First-principles data

| Compound | Symmetry | System | Method | Remark | Result |
|---|---|---|---|---|---|
| monoclinic HfO2 | - | Lu_Hf-Lu_Hf complex, charge -1, spin 1/2, about C1 symmetry, nucleus: O with 2 Hf at 2.01 to 2.03 Å and 1 Lu at 2.25 Å, 2.79 Å from the atom with the most spin | r²SCAN on HSE06 geometries | this charge is never the stable one | oxygen-17 quadrupole coupling constant (QCC) 1.16 MHz; net unpaired spin inside the atomic Voronoi polyhedron 0.037 electrons |
| monoclinic ZrO2 | P21/c, #14 | V_O-Ti_Zr complex, charge 0, spin 1, on the O site with 3 Zr at a mean 2.09 Å, about C1 symmetry, nucleus: O with 4 Zr at 2.13 to 2.31 Å, 6.09 Å from the atom with the most spin | r²SCAN on HSE06 geometries | - | oxygen-17 quadrupole coupling constant (QCC) -0.98 MHz; net unpaired spin inside the atomic Voronoi polyhedron 0.009 electrons |
| α-Al2O3 | R-3c | Pt on Al's site, charge 0, spin 1/2, about C1 symmetry, nucleus: O with 4 Al at 1.82 to 2.01 Å, 4.26 Å from the atom with the most spin | DD-PBE0 on HSE06 geometries | the sign means little, as η is near 1 | oxygen-17 quadrupole coupling constant (QCC) 2.17 MHz |
| HfZrO4 | Pc | Mg on Hf's site next to Ta on Hf's site, polar orthorhombic phase, Hf and Zr in alternate (001) planes, charge -2, spin 1/2, about C1 symmetry, nucleus: O with 1 Ta at 2.05 Å, 1 Zr at 2.13 Å and 1 Hf at 2.16 Å, 2.05 Å from the atom with the most spin | r²SCAN on HSE06 geometries | - | oxygen-17 quadrupole coupling constant (QCC) 2.40 MHz; net unpaired spin inside the atomic Voronoi polyhedron 0.037 electrons |
| hafnon (HfSiO4) | - | Co_Hf center, charge +1, spin 3, about C1 symmetry, nucleus: O with 1 Si at 1.63 Å, 1 Co at 1.97 Å and 1 Hf at 2.25 Å, 1.97 Å from the atom with the most spin | PBEsol on HSE06 geometries | a lower, rearranged state exists; the ground state is unsure; the sign means little, as η is near 1 | oxygen-17 quadrupole coupling constant (QCC) -2.74 MHz |